Computed values

Compound; Space group; Case; Functional; Remark; Surface energy γ [J m-2]
In2SeS(10-13) surface; P3m1; -; r2SCAN+rVV10; perhaps lowered by a distortion; 0.3
CaNi2Zn3(11-20) surface; P6/mmm; nonmagnetic calculation; r²SCAN; -; 1.3